Formula, Case, Functional, Remark, Frozen-atom removal energy (to take neutral Cl far away with every atom frozen) [eV]
"Si(100)-(2×1), with one H on each dimer atom, then modified (H replaced by Cl: 3.4 per nm²)", "recoil ejection of Cl from the surface, kick along the outward normal to the Cl atom, which has 1 Cl-Si bond to the surface and is outermost, 1.18 nm² cell at 0 K", r²SCAN+rVV10 on r²SCAN geometries, the same calculation in r2SCAN missed its lab check on differences between elements' cohesive energies, 4.22